1. monoclinic gallium oxide, manganese-for-gallium substitution, charge 0, spin 2, on the Ga site with 6 O at a mean 2.00 Å, about C1 symmetry, nucleus: Ga with 4 O at 1.83 to 1.87 Å, 3.28 Å from the atom with the most spin, mean of 2 alike: HSE06 hybrid DFT (remark: the isotropic part lacks core polarization) isotropic ⁶⁹Ga hyperfine coupling a 6.57 MHz, axial ⁶⁹Ga hyperfine coupling b (A∥ = a + 2b) 0.71 MHz
2. wurtzite GaN (P63mc), Na on Ga's site, charge 0, spin 1, about Cs symmetry, nucleus: Ga with 4 N at 1.93 to 1.96 Å, 1.96 Å from the atom with the most spin, mean of 2 alike: HSE06 hybrid DFT (remark: the isotropic part lacks core polarization) isotropic ⁶⁹Ga hyperfine coupling a -46.3 MHz, axial ⁶⁹Ga hyperfine coupling b (A∥ = a + 2b) 1.25 MHz
3. InGaZnO<sub>4</sub> (IGZO) (No. 10), platinum-for-gallium substitution, Ga and Zn ordered in rows, charge +2, spin 1/2, about C1 symmetry, nucleus: Ga with 5 O at 1.85 to 2.17 Å, 3.42 Å from the atom with the most spin: r²SCAN on HSE06 geometries (remark: the isotropic part lacks core polarization; in a test radical the isotropic part was over 25% off the all-electron value) isotropic ⁶⁹Ga hyperfine coupling a 25.0 MHz, axial ⁶⁹Ga hyperfine coupling b (A∥ = a + 2b) 5.76 MHz
4. zinc-blende GaAs (F-43m), vacancy of Ga next to interstitial H, charge -1, spin 1/2, about Cs symmetry, nucleus: Ga with 4 As at 2.43 to 2.47 Å, 2.43 Å from the atom with the most spin, mean of 2 alike: r²SCAN on HSE06 geometries (remark: probably depends on the cell's size; the isotropic part lacks core polarization; in a test radical the isotropic part was over 25% off the all-electron value) isotropic ⁶⁹Ga hyperfine coupling a -26.5 MHz, axial ⁶⁹Ga hyperfine coupling b (A∥ = a + 2b) 1.41 MHz
5. alpha-quartz SiO2 (P3221), Ga on Si's site, charge +1, spin 1, about C1 symmetry, nucleus: Ga with 4 O at 1.74 to 1.93 Å, part of the defect, 1.89 Å from the atom with the most spin: r²SCAN on HSE06 geometries (remark: HSE06, which gave the structure, may spread the hole too far; the isotropic part lacks core polarization; in a test radical the isotropic part was over 25% off the all-electron value) isotropic ⁶⁹Ga hyperfine coupling a -77.6 MHz, axial ⁶⁹Ga hyperfine coupling b (A∥ = a + 2b) 1.48 MHz
6. GaP (gallium phosphide), gallium monovacancy, charge -1, spin 1, about C3v symmetry, nucleus: Ga with 4 P at 2.34 to 2.37 Å, 2.34 Å from the atom with the most spin, mean of 3 alike: r²SCAN on HSE06 geometries (remark: the isotropic part lacks core polarization; in a test radical the isotropic part was over 25% off the all-electron value) isotropic ⁶⁹Ga hyperfine coupling a -21.1 MHz, axial ⁶⁹Ga hyperfine coupling b (A∥ = a + 2b) 0.70 MHz